Computed values

Task: estimate the DFT (PBEsol) result for the (10-10) facet of cinnabar (HgS) [P3221, #154] (4.8 Å thick layer) (remark: doubtful: a label or description may not fit the structure that was computed).
Answer: slab thickness between the outermost nuclei 4.028 Å

Task: estimate the DFT (PBE) result for cotunnite-type CaH2(100) surface (11.8 Å thick layer).
Answer: slab thickness between the outermost nuclei 10.91 Å and minimum atomic pair distance r_min 2.175 Å

Task: estimate the DFT (PBEsol) result for the (110) surface of InTiF4 [P-43m] (7.2 Å film) (remark: doubtful).
Answer: slab thickness between the outermost nuclei 5.876 Å

Q: What does DFT (r2SCAN) give for HfO2(100) surface [P42/nmc, #137] (5.3 Å thick layer)?
A: The slab thickness between the outermost nuclei is 3.743 Å and the minimum atomic pair distance r_min is 2.024 Å.

Task: estimate the DFT (PBE) result for Cs5Sr2BiSb2(100) surface [I4mm, #107] (6.0 Å thick layer) (remark: doubtful: the cells may differ in a second way, such as a distortion that only some of them made, so their differences needn't come from the stated change).
Answer: slab thickness between the outermost nuclei 9.367 Å

Task: estimate the DFT (PBEsol) result for H2Cd2O2BrCl(11-20) surface [P3m1, #156] (7.4 Å thick layer).
Answer: slab thickness between the outermost nuclei 6.755 Å and minimum atomic pair distance r_min 0.979 Å

Q: What does DFT (PBEsol) give for KLiZnS2(100) surface [I-4m2, #119] (3.9 Å thick layer) (remark: doubtful)?
A: The slab thickness between the outermost nuclei is 4.564 Å.

Q: What does DFT (r2SCAN) give for the (110) surface of NaH [Fm-3m] (11.9 Å film)?
A: The slab thickness between the outermost nuclei is 10.02 Å and the minimum atomic pair distance r_min is 2.288 Å.

Task: estimate the DFT (PBEsol) result for BaH2(001) surface [Pnma, #62] (15.5 Å thick layer).
Answer: slab thickness between the outermost nuclei 13.68 Å and minimum atomic pair distance r_min 2.546 Å

Q: What does DFT (PBE) give for NaLiGaH2(110) surface [I4mm, #107] (4.3 Å thick layer)?
A: The slab thickness between the outermost nuclei is 2.512 Å and the minimum atomic pair distance r_min is 1.762 Å.

Q: What does DFT (PBEsol) give for Li2HOI(001) surface [Pnma, #62] (6.5 Å thick layer)?
A: The slab thickness between the outermost nuclei is 5.356 Å and the minimum atomic pair distance r_min is 0.973 Å.

Q: What does DFT (PBE) give for Cu2SnS3(010) surface [Cc, #9] (11.6 Å thick layer) (remark: doubtful: the cells may differ in a second way, such as a distortion that only some of them made, so their differences needn't come from the stated change)?
A: The slab thickness between the outermost nuclei is 9.765 Å.

Task: estimate the DFT (PBEsol) result for LiH(110) surface [Fm-3m, #225] (7.0 Å thick layer) (remark: doubtful).
Answer: slab thickness between the outermost nuclei 5.558 Å and minimum atomic pair distance r_min 1.885 Å

Q: What does DFT (PBEsol) give for ordered LiCl0.5Br0.5(11-20) surface [P3m1, #156] (8.0 Å thick layer)?
A: The slab thickness between the outermost nuclei is 6.459 Å.

Task: estimate the DFT (PBEsol) result for Na4H3F(110) surface [P4/mmm, #123] (7.1 Å thick layer).
Answer: slab thickness between the outermost nuclei 4.833 Å and minimum atomic pair distance r_min 2.316 Å

Task: estimate the DFT (PBE) result for the (001) surface of NaLuO2 [I41/amd] (10.1 Å film) (remark: doubtful).
Answer: slab thickness between the outermost nuclei 8.121 Å and minimum atomic pair distance r_min 2.080 Å

Task: estimate the DFT (PBEsol) result for the (110) surface of Rb4HCl3 [P4/mmm] (9.7 Å film).
Answer: slab thickness between the outermost nuclei 6.529 Å and minimum atomic pair distance r_min 2.906 Å

Task: estimate the DFT (r2SCAN) result for NaLiSiH6(110) surface [F-43m, #216] (10.0 Å thick layer) (remark: doubtful).
Answer: slab thickness between the outermost nuclei 9.627 Å

Q: What does DFT (PBE) give for ordered Cs0.5Rb0.5H(11-20) surface [R-3m, #166] (11.0 Å thick layer)?
A: The slab thickness between the outermost nuclei is 8.910 Å and the minimum atomic pair distance r_min is 2.883 Å.

Task: estimate the DFT (PBE) result for ZrCoH3(100) surface [Cmcm, #63] (3.5 Å thick layer).
Answer: slab thickness between the outermost nuclei 2.232 Å and minimum atomic pair distance r_min 1.648 Å

Task: estimate the DFT (PBE) result for NiH(001) surface [Fm-3m, #225] (5.6 Å thick layer).
Answer: slab thickness between the outermost nuclei 4.048 Å and minimum atomic pair distance r_min 1.783 Å

Q: What does DFT (r2SCAN) give for the (111) surface of Cu2O [Pn-3m] (7.3 Å film) (remark: doubtful)?
A: The slab thickness between the outermost nuclei is 6.143 Å.

Task: estimate the DFT (PBE) result for the (11-20) surface of Sr2H3I [P-3m1] (6.4 Å film).
Answer: slab thickness between the outermost nuclei 4.747 Å and minimum atomic pair distance r_min 2.276 Å

Q: What does DFT (PBEsol) give for the (10-10) surface of NiAs-type NiTe [P63/mmc] (13.8 Å film) (remark: doubtful)?
A: The slab thickness between the outermost nuclei is 12.53 Å.

Task: estimate the DFT (PBEsol) result for Na2HCl(11-20) surface [R-3m, #166] (5.6 Å thick layer).
Answer: slab thickness between the outermost nuclei 4.089 Å and minimum atomic pair distance r_min 2.341 Å

Task: estimate the DFT (PBEsol) result for delafossite CuInO2(10-10) surface [R-3m, #166] (5.7 Å thick layer) (remark: doubtful).
Answer: slab thickness between the outermost nuclei 5.226 Å

Task: estimate the DFT (PBEsol) result for CrCS(100) surface [Pmn21, #31] (7.2 Å thick layer) (remark: doubtful: the cell's symmetry or starting geometry may have kept it from a lower structure).
Answer: slab thickness between the outermost nuclei 7.167 Å

Q: What does DFT (PBE) give for AlH3(11-20) surface [R-3c, #167] (6.7 Å thick layer)?
A: The slab thickness between the outermost nuclei is 6.872 Å and the minimum atomic pair distance r_min is 1.591 Å.

Task: estimate the DFT (PBE) result for the (11-20) surface of PdHfO3 [R-3] (5.5 Å film).
Answer: slab thickness between the outermost nuclei 4.507 Å

Task: estimate the DFT (PBEsol) result for epsilon-HfH2(100) surface [I4/mmm, #139] (6.9 Å thick layer).
Answer: slab thickness between the outermost nuclei 5.364 Å and minimum atomic pair distance r_min 1.919 Å

Task: estimate the DFT (r2SCAN) result for HCdOCl(11-20) surface [P63mc, #186] (3.7 Å thick layer).
Answer: slab thickness between the outermost nuclei 2.300 Å and minimum atomic pair distance r_min 0.963 Å

Task: estimate the DFT (PBE) result for ordered Hf0.5Zr0.5H2(010) surface [C2/m, #12] (5.3 Å thick layer).
Answer: slab thickness between the outermost nuclei 3.561 Å and minimum atomic pair distance r_min 1.904 Å